Computed values

With PBEsol+D3, we obtain for hexagonal magnesium sulphide (space group P63mc) a hole effective mass (harmonic mean over directions) of 0.760 m_e. Calculations on SiO2 (space group P6222) (-4.5% uniaxial strain along [1-100], other dimensions held) with DFT (PBEsol) (remark: doubtful) yield a hole effective mass (harmonic mean over directions) of 2.422 m_e. With LAK, we obtain for Lu2ZnS4 (space group Fd-3m) a hole effective mass (harmonic mean over directions) of 0.531 m_e. With PBE+D4+U, we obtain for B3 zinc(II) oxide (+3.6% [001]/[110] shear strain) a hole effective mass (harmonic mean over directions) of 0.556 m_e, a strain energy of 3.423 meV/atom and a shear stress of 2.674 GPa. Measurements on unstrained ZnO (P63mc) find a hole mass of 0.59 m_e (overall value). Calculations on triclinic Re3S4Cl (space group P-1) ((001) in-plane biaxial strain of +3%) with PBE+D3(BJ) yield a hole effective mass (harmonic mean over directions) of 0.893 m_e, a strain energy of 13.77 meV/atom and a mean in-plane normal stress in the tension-positive convention of 3.414 GPa. Calculations on rhombohedral In3GaO6 (space group R3) ((0001) in-plane biaxial strain of -1.6%) with DFT (PBEsol) (remark: doubtful) yield a hole effective mass (harmonic mean over directions) of 1.498 m_e. With DFT (PBE), we obtain for rhombohedral cadmium metastannate (space group R32) (remark: doubtful) a hole effective mass (harmonic mean over directions) of 1.686 m_e. Calculations on rhombohedral Mg3Zn2O5 (space group R-3m) ((0001) in-plane biaxial strain of -4.5%) with DFT-LDA yield a hole effective mass (harmonic mean over directions) of 1.110 m_e. With WC, we obtain for trigonal GeBi3SbS7 (space group P3m1) ((0001) biaxial strain, ε∥ = -3%, ε⊥ = 0) a hole effective mass (harmonic mean over directions) of 0.223 m_e. Calculations on GaAl4N5 (space group R3m) with DFT-LDA yield a hole effective mass (harmonic mean over directions) of 0.805 m_e. With DFT (PBE), we obtain for HfTi2Ni3Sn3 (space group Imm2) (-0.8% uniaxial strain along [001]) a hole effective mass (harmonic mean over directions) of 0.812 m_e, a strain energy of 0.735 meV/atom and a uniaxial stress (tension positive) of -1.544 GPa. Calculations on trigonal GaAlN2 (space group P3m1) with DFT (PBEsol) yield a hole effective mass (harmonic mean over directions) of 0.671 m_e. Calculations on monoclinic Sn2Ge3SiN8 (space group Pm) ((001) biaxial strain, ε∥ = +2%, ε⊥ = 0) with DFT (PBE) (remark: doubtful) yield a hole effective mass (harmonic mean over directions) of 1.941 m_e. Calculations on Au2BiAlO4 (space group P-3m1) with r2SCAN meta-GGA yield a hole effective mass (harmonic mean over directions) of 0.461 m_e. Calculations on trigonal WMoSe4 (space group P-3m1) with DFT (PBE) yield a hole effective mass (harmonic mean over directions) of 0.970 m_e. With rev-vdW-DF2, we obtain for monoclinic ruthenium(VIII) oxide (space group C2/c) (remark: doubtful) a hole effective mass (harmonic mean over directions) of 4.449 m_e. With optB86b-vdW, we obtain for monoclinic SnGe3TeSe3 (space group Pm) ((001) in-plane biaxial strain of +1.6%) a hole effective mass (harmonic mean over directions) of 0.443 m_e. Calculations on m-hafnium dioxide ((001) in-plane biaxial strain of -1.2%) with DFT (PBEsol) (remark: doubtful) yield a hole effective mass (harmonic mean over directions) of 2.856 m_e. With DFT (PBE), we obtain for trigonal ZrSi7C8 (space group P3m1) a hole effective mass (harmonic mean over directions) of 0.321 m_e. With DFT (PBE), we obtain for orthorhombic sodium lanthanum titanate (space group Amm2) ((010) in-plane biaxial strain of -2.4%) (remark: doubtful) a hole effective mass (harmonic mean over directions) of 1.232 m_e. With r2SCAN meta-GGA, we obtain for rhombohedral scandium orthoaluminate (space group R-3c) (under 5 GPa) a hole effective mass (harmonic mean over directions) of 0.932 m_e. With DFT (PBE), we obtain for tetragonal Ga5P2As3 (space group I-4m2) ((001) in-plane biaxial strain of -1.6%) a hole effective mass (harmonic mean over directions) of 0.101 m_e, a strain energy of 4.376 meV/atom and a mean in-plane normal stress in the tension-positive convention of -1.970 GPa. Calculations on orthorhombic MgSnTa2O8 (space group Amm2) ((010) in-plane biaxial strain of -0.5%) with DFT (PBE) yield a hole effective mass (harmonic mean over directions) of 1.520 m_e, a strain energy of 0.413 meV/atom and a mean in-plane normal stress in the tension-positive convention of -0.765 GPa. Calculations on ScAlP2 (space group P3m1) with DFT (PBEsol) yield a hole effective mass (harmonic mean over directions) of 2.279 m_e, a Hill-averaged shear modulus GH of 14.82 GPa, a Hill-averaged Young's modulus of 41.66 GPa, a c11 of 101.6 GPa and a c12 of 55.41 GPa. With DFT-LDA, we obtain for corundum-type gallia (-0.75% uniaxial strain parallel to [1-100]) (remark: doubtful) a hole effective mass (harmonic mean over directions) of 1.332 m_e. With r2SCAN+rVV10, we obtain for triclinic Re2O4Cl5 (space group P1) (remark: doubtful) a hole effective mass (harmonic mean over directions) of 5.484 m_e. Calculations on orthorhombic GeSi11 (space group Pmm2) (+1% uniaxial strain parallel to [010]) with DFT (PBEsol) yield a hole effective mass (harmonic mean over directions) of 0.210 m_e, a strain energy of 1.022 meV/atom and a uniaxial stress (tension positive) of 1.567 GPa. Calculations on monoclinic CdZnGa4O8 (space group C2/m) ((001) in-plane biaxial strain of -0.5%) with DFT (PBE) (remark: doubtful) yield a hole effective mass (harmonic mean over directions) of 1.665 m_e. Calculations on Li2TiMoO6 (space group R3) with DFT (PBEsol) yield a hole effective mass (harmonic mean over directions) of 2.062 m_e. Calculations on rhombohedral ScInN2 (space group R-3m) with DFT (PBEsol) yield a hole effective mass (harmonic mean over directions) of 0.403 m_e, a Hill-averaged shear modulus GH of 110.2 GPa, a Hill-averaged Young's modulus of 278.3 GPa, a c11 of 384.3 GPa and a c12 of 113.9 GPa. Calculations on a two-dimensional structure of W2Mo2Se3STe4 (+0.5% in-plane biaxial strain) with DFT (PBE) (remark: doubtful) yield a hole effective mass (harmonic mean over directions) of 3.429 m_e. With SCAN, we obtain for tetragonal PbAl2TiO6 (space group P4/mmm) (remark: doubtful) a hole effective mass (harmonic mean over directions) of 0.405 m_e.